Calculated properties

Formula	Case	Theory	Remark	Result
densified glassy SiO₂	reaction Si-O + H2O → Si-OH + H-O of one molecule with one Si-O bond, no molecule present yet, one scissile bond of 1.62 Å chosen for a low-energy TS, Si to be attacked linked to 4 O, leaving-group O linked to 2 Si at 138° to that bond	r2SCAN+rVV10	the glass is a bond-switching model	QTAIM charge of the attacked Si center 3.26 e; QTAIM charge of the leaving O atom -1.62 e
organosilicate glass (SiCOH) with CH3/Si = 2/3 (Si₂₇C₁₈O₄₅H₅₄ model)	reaction Si-O + CH3OH → Si-OCH3 + H-O of one molecule with one Si-O bond, encounter complex before reaction at one typical 1.62 Å bond, first shell of attacked Si: 4 O, of departing O: 2 Si, angle at O 139°	r2SCAN+rVV10	the glass is a bond-switching model	QTAIM charge of the attacked Si center 3.26 e; QTAIM charge of the leaving O atom -1.65 e; Bader charge of the molecule-derived O -1.18 e; Bader effective charge of the H atom that undergoes transfer 0.62 e
amorphous phase of Zn₂SiO₄	reaction Si-O + H2O → Si-OH + H-O of one molecule with one Si-O bond, at one 1.65 Å bond picked as typical, with the attacked Si bonded to 4 O, and the leaving O to 1 Si and 2 Zn at angles of 117° and 134° to the bond, before the molecule comes	r2SCAN+rVV10	a learned potential made the glass	QTAIM charge of the attacked Si center 3.22 e; QTAIM charge of the leaving O atom -1.47 e
amorphous SiOCN with 11% H (modelled as Si40O40N18C10H14)	reaction Si-N + HF → Si-F + H-N of one molecule with one Si-N bond, at one 1.73 Å bond picked for a low transition state, with the attacked Si bonded to 2 O, 1 N and 1 C, and the leaving N to 3 Si at angles of 107° and 135° to the bond, before the molecule comes	r2SCAN+rVV10	the glass is a bond-switching model	QTAIM charge of the attacked Si center 3.07 e; QTAIM charge of the leaving N atom -2.31 e
amorphous SiCN:H with a hydrogen content of 39 at.% (simulation cell Si₃₆N₂₂C₂₈H₅₄)	reaction Si-CH3 + HF → Si-F + CH4 of one molecule with one Si-CH3 bond, at one 1.87 Å bond picked as typical, with the attacked Si bonded to 1 H and 3 C, and the leaving C to 3 H and 1 Si at angles of 105°, 113° and 114° to the bond, in the product	r2SCAN+rVV10	the glass is a bond-switching model	QTAIM charge of the attacked Si center 2.88 e; Bader charge of the molecule-derived F -0.87 e
SiBCN glass (H atomic fraction 8%, model stoichiometry Si₂₈B₂₄N₅₄C₈H₁₀)	reaction Si-N + H2 → Si-H + H-N of one molecule with one Si-N bond, at one 1.82 Å bond picked for a low transition state, with the attacked Si bonded to 4 N, and the leaving N to 1 B and 2 Si at angles of 78° and 136° to the bond, before the molecule comes	r2SCAN+rVV10	the glass is a bond-switching model	QTAIM charge of the attacked Si center 3.07 e; QTAIM charge of the leaving N atom -2.29 e
amorphous SiCN:H with a hydrogen content of 21 at.% (simulation cell Si₄₆N₃₂C₂₆H₂₈)	reaction Si-C + NH3 → Si-NH2 + H-C of one molecule with one Si-C bond, at one 1.91 Å bond picked as typical, with the attacked Si bonded to 2 N and 2 C, and the leaving C to 4 Si at angles of 98°, 118° and 137° to the bond, before the molecule comes	r2SCAN+rVV10	the glass is a bond-switching model	QTAIM charge of the attacked Si center 2.79 e; QTAIM charge of the leaving C atom -2.70 e
hydrogenated amorphous silicon nitride (SiN:H) with 20% H (modelled as Si44N62H26)	reaction Si-H + H2O → Si-OH + H2 of one molecule with one Si-H bond, at one 1.47 Å bond picked as typical, with the attacked Si bonded to 1 H and 3 N, and the leaving H to 1 Si, at the transition state	r2SCAN+rVV10	the glass is a bond-switching model	QTAIM charge of the attacked Si center 3.06 e; QTAIM charge of the leaving H atom -0.50 e; Bader charge of the molecule-derived O -1.38 e; Bader effective charge of the H atom that undergoes transfer 0.43 e